| Crystal | Space group | System | Functional | Remark | Result |
|---|---|---|---|---|---|
| hexagonal Al3PdIr2Sc3 | P-62m | - | r2SCAN meta-GGA | - | iridium electric field gradient (V_zz) 26.4 ×10²¹ V/m²; η_Q(Ir) 0.00 |
| Ir2Cu3Zn4 | C2/m | - | r2SCAN meta-GGA | - | iridium electric field gradient (V_zz) -9.75 ×10²¹ V/m²; η_Q(Ir) 0.77; size of the Ir NMR quadrupolar coupling C_Q 192 MHz; highest Ir NQR frequency 105 MHz |
| orthorhombic GaNiPd2 | Fmmm | - | r2SCAN + SOC | - | magnetic anisotropy constant K 0.11 MJ/m³; MCA energy 0.038 meV per magnetic atom |
| rhombohedral Al3O3N | R-3m | sulfur replacing nitrogen, growth conditions most conducive to defect formation | r2SCAN with HSE06 band edges | - | formation energy in the +1 charge state with the Fermi level at the valence band maximum -1.21 eV |
| tetragonal AlZnIr2Ni2Ti2 | P-4m2 | - | r2SCAN meta-GGA | - | size of the Ir NMR quadrupolar coupling C_Q 29.4 MHz; highest Ir NQR frequency 14.7 MHz; zinc electric field gradient (V_zz) 0.17 ×10²¹ V/m² |
| monoclinic PdIrSb4 | P2_1/c | - | r2SCAN meta-GGA | - | iridium electric field gradient (V_zz) -7.50 ×10²¹ V/m²; η_Q(Ir) 0.84; size of the Ir NMR quadrupolar coupling C_Q 148 MHz; highest Ir NQR frequency 82.2 MHz |
| trigonal Pd3FeTl2S6 | P-3m1 | - | r2SCAN + SOC | - | magnetic anisotropy constant K 0.026 MJ/m³; MCA energy 0.041 meV per magnetic atom |
| orthorhombic In5Sb | Amm2 | - | r2SCAN meta-GGA | - | energy above the hull (EAH) 97 meV per atom |
| hexagonal PtPd3CaB | P6/mmm | - | r2SCAN meta-GGA | - | platinum electric field gradient (V_zz) -9.95 ×10²¹ V/m²; η_Q(Pt) 0.00 |
| orthorhombic IrSrSi | Cmce | - | r2SCAN meta-GGA | - | size of the Ir NMR quadrupolar coupling C_Q 576 MHz; highest Ir NQR frequency 322 MHz |
| tetragonal Co2TaTi | P4/mmm | - | r2SCAN meta-GGA | - | spin-wave stiffness 513 meV Å²; exchange stiffness coefficient 10 pJ/m |
| monoclinic TiGe2O6 | C2/c | niobium replacing titanium, growth conditions most conducive to defect formation | r2SCAN with HSE06 band edges | further charges may be stable | formation energy in the +1 charge state with the Fermi level at the valence band maximum -3.46 eV; formation energy in the 0 charge state with the Fermi level at the valence band maximum 1.01 eV; formation energy in the -1 charge state with the Fermi level at the valence band maximum 7.07 eV |